First-principles data

With r²SCAN, we obtain for an O atom (bonded to 1 In, 1 Ga and 1 Zn; to 1 In, 2 Ga and 1 Zn without the defect; 2.34 Å from the defect) at an O vacancy (charge +2; the missing O was bonded to 1 In, 1 Ga and 1 Zn; nearest metals In at 2.2 Å, Ga at 2.4 Å, Zn at 2.7 Å, Zn at 2.8 Å and In at 3.2 Å) in amorphous InGaZnO4 (remark: not checked against measurements; a learned potential made the glass; without the cell's charged background, about 0.2 eV higher per unit of positive charge; with the core hole its sign may differ) an initial-state contribution to the O 1s binding energy shift from the average over O atoms in the defect-free film of 0.17 eV and a defect-induced initial-state shift in the O 1s binding energy of the same atom of 0.29 eV.